First-principles data

Within hybrid DFT (HSE06), a V_Ga + 3H complex near the amorphous SiO2/amorphous InGaZnO4 interface (2.6 Å deep in a-InGaZnO4, measured from interface 1) (remark: one site in one model; the glass itself may hold the carrier; the passivant doesn't stay bonded at the defect; includes a wider rearrangement of the stack; an unsure charge correction; this method missed its lab check) is found to have a transition level above valence band of amorphous InGaZnO4 (+6/+5) of 0.02 eV and a transition level above valence band of amorphous InGaZnO4 (+5/+2) of 0.81 eV.